Computed values

At the RPBE level, a single Mg adatom at a close-packed step of Ag(100) (remark: the same calculation in r2SCAN+rVV10 missed its lab check on barriers) shows a hop barrier on the terrace at the top of the step of 0.319 eV, a barrier to adatom hopping along the ascending step edge, on the lower terrace side of 0.232 eV, a step-descent barrier by hopping, from the upper step edge of 0.414 eV, an excess energy of the hop-down transition state over the terrace-hop transition state of 0.186 eV, an activation energy for step descent via the exchange mechanism, starting at the upper edge of 0.233 eV and a step-edge (Ehrlich–Schwoebel) barrier for interlayer exchange, descent saddle minus terrace saddle of 0.005 eV.
According to r2SCAN+rVV10, a single In adatom at a B step (with a triangular microfacet) of Au(111) (remark: this method missed its lab check on barriers) has a hop barrier on the terrace at the top of the step of 0.073 eV, a barrier to adatom hopping along the ascending step edge, on the lower terrace side of 0.183 eV, a step-descent barrier by hopping, from the upper step edge of 0.192 eV, an excess energy of the hop-down transition state over the terrace-hop transition state of 0.128 eV, an activation energy for step descent via the exchange mechanism, starting at the upper edge of 0.181 eV and a step-edge (Ehrlich–Schwoebel) barrier for interlayer exchange, descent saddle minus terrace saddle of 0.118 eV.
At the RPBE level, a single Mn adatom at a square-microfacet (A-type) step on the Rh(111) surface (remark: the same calculation in r2SCAN+rVV10 missed its lab check on barriers) shows a hop barrier on the terrace at the top of the step of 0.114 eV, a barrier to adatom hopping along the ascending step edge, on the lower terrace side of 0.405 eV, a step-descent barrier by hopping, from the upper step edge of 0.411 eV, an excess energy of the hop-down transition state over the terrace-hop transition state of 0.423 eV, an activation energy for step descent via the exchange mechanism, starting at the upper edge of 0.576 eV and a step-edge (Ehrlich–Schwoebel) barrier for interlayer exchange, descent saddle minus terrace saddle of 0.588 eV.
According to r2SCAN+rVV10, one adsorbed tantalum atom at a step with a triangular microfacet (B type) on the (0001) surface of zinc (remark: this method missed its lab check on barriers) has a hop barrier on the terrace at the top of the step of 1.096 eV.
According to PBEsol, a single Zr adatom at a square-microfacet (A-type) step on the Pd(111) surface (remark: the same calculation in r2SCAN+rVV10 missed its lab check on barriers; the adatom is metastable, as it's lower once it enters or rearranges the surface) has a hop barrier on the terrace at the top of the step of 0.098 eV, a barrier to adatom hopping along the ascending step edge, on the lower terrace side of 0.580 eV, a step-descent barrier by hopping, from the upper step edge of 1.333 eV, an excess energy of the hop-down transition state over the terrace-hop transition state of 1.235 eV, an activation energy for step descent via the exchange mechanism, starting at the upper edge of 0.253 eV and a step-edge (Ehrlich–Schwoebel) barrier for interlayer exchange, descent saddle minus terrace saddle of 0.155 eV.